monoclinic HfO2 in P21/c, C on O's site next to La on Hf's site, on the O site with 3 Hf neighbours at a mean 2.08 Å, net spin 1 μB at charge +2 and 2 μB at charge +1, in a metastable form at charge +1 by HISS (remark: it has rearranged away from the named sites; one charge is never the lowest (negative U); such barriers missed their lab check, and real ones can be far lower) → ΔE<sub>b</sub> for electron capture, q = +2 (classical, from potential energy curves along the configuration coordinate) 0.16 eV, nonradiative electron capture barrier in the Marcus approximation, charge state +2 before capture 0.14 eV
monoclinic gallium(III) oxide, C<sub>O</sub>–V<sub>O</sub>, O sites: CN = 4 to Ga, d<sub>avg</sub> = 2.01 Å, and CN = 3 to Ga, d<sub>avg</sub> = 1.87 Å, M = 1 μB (q = -1), 0 μB (q = -2), metastable at q = -1 by HISS (remark: one charge is never the lowest (negative U); such barriers missed their lab check, and real ones can be far lower) → ΔE<sub>b</sub> for electron capture, q = -1 (classical, from potential energy curves along the configuration coordinate) 0.01 eV, nonradiative electron capture barrier in the Marcus approximation, charge state -1 before capture 0.02 eV
wurtzite aluminum nitride, Hf<sub>Al</sub>–V<sub>N</sub>, net spin moment: 1 μB for charge +3, 0 μB for charge +2 by DD-r2SCAN (remark: the pair isn't bound at some charges; such barriers missed their lab check, and real ones can be far lower) → E<sub>b</sub>,p (classical, CC diagram, q = +2 before capture) 0.00 eV, Marcus barrier height for hole trapping at the defect with charge +2 0.00 eV